DFT results

According to r²SCAN, HfZrSi (hafnium zirconium silicide) (space group P-62m) has a magnitude of e²qQ/h at the Zr site of 11.0 MHz and a highest Zr NQR frequency of 2.99 MHz.

At the r2SCAN+rVV10 level, BaTcBr6 (barium technetium bromide) (space group C2/m) shows a magnitude of e²qQ/h at the Tc site of 2.35 MHz and a highest Tc NQR frequency of 0.390 MHz.

At the r²SCAN level, Sr2LuRhO6 (strontium lutetium rhodium oxide) (space group P21/c) shows a magnitude of e²qQ/h at the Lu site of 137 MHz, a highest Lu NQR frequency of 27.7 MHz, an electric field gradient Vzz at Rh of -1.47 ×10²¹ V/m² and a ηQ(Rh) of 0.73.

According to r2SCAN+rVV10, SrCa2I6 (strontium calcium iodide) (space group C2/m) has a magnitude of e²qQ/h at the Ca site of 0.312 MHz and a highest Ca NQR frequency of 0.067 MHz.

At the r²SCAN level, ScGaO3 (scandium gallium oxide) (space group R-3) shows a magnitude of e²qQ/h at the Ga site of 9.25 MHz, a highest Ga NQR frequency of 4.63 MHz, an electric field gradient Vzz at O of -4.41 ×10²¹ V/m², a ηQ(O) of 0.86, a magnitude of e²qQ/h at the O site of 2.73 MHz and a highest O NQR frequency of 0.739 MHz.

At the r2SCAN+rVV10 level, HfTaTe4 (hafnium tantalum telluride) (space group P2/m) shows a magnitude of e²qQ/h at the Ta site of 1293 MHz and a highest Ta NQR frequency of 275 MHz.

According to r2SCAN+rVV10, CrZr3S8 (chromium zirconium sulfide) (space group R-3m) has a magnitude of e²qQ/h at the Zr site of 6.62 MHz and a highest Zr NQR frequency of 1.98 MHz.

According to r²SCAN, BaMgSn3 (space group I-4m2) has a magnitude of e²qQ/h at the Mg site of 2.37 MHz and a highest Mg NQR frequency of 0.710 MHz.

At the r²SCAN level, La2MnAgAs2O2 (space group P-4m2) shows a magnitude of e²qQ/h at the As site of 44.1 MHz and a highest As NQR frequency of 23.0 MHz.

At the r²SCAN level, SmCo4B4 (samarium cobalt boride) (space group P42/n) shows a magnitude of e²qQ/h at the B site of 1.17 MHz and a highest B NQR frequency of 0.611 MHz.

At the r²SCAN level, CaLaSn4 (space group Cmcm) shows a magnitude of e²qQ/h at the La site of 16.1 MHz and a highest La NQR frequency of 3.38 MHz.

According to r2SCAN+rVV10, KNaAgSb (potassium sodium silver antimonide) (space group P21/m) has a magnitude of e²qQ/h at the Sb site of 112 MHz and a highest Sb NQR frequency of 30.3 MHz.

According to r²SCAN, Rb4AuO4 (rubidium gold oxide) (space group I4/m) has a magnitude of e²qQ/h at the O site of 7.84 MHz and a highest O NQR frequency of 2.30 MHz.

At the r²SCAN level, NaLiMnSe2 (sodium lithium manganese selenide) (space group P3m1) shows a magnitude of e²qQ/h at the Li site of 0.109 MHz, a highest Li NQR frequency of 0.055 MHz, an electric field gradient Vzz at Mn of -2.21 ×10²¹ V/m², a ηQ(Mn) of 0.19, a magnitude of e²qQ/h at the Mn site of 17.7 MHz and a highest Mn NQR frequency of 5.26 MHz.

At the r²SCAN level, LiDyZrS4 (lithium dysprosium zirconium sulfide) (space group Imma) shows a magnitude of e²qQ/h at the Zr site of 14.3 MHz and a highest Zr NQR frequency of 4.30 MHz.

At the r2SCAN+U level, Mg14NiMnO16 (space group Pmmm) shows a magnitude of e²qQ/h at the Mn site of 16.4 MHz and a highest Mn NQR frequency of 4.74 MHz.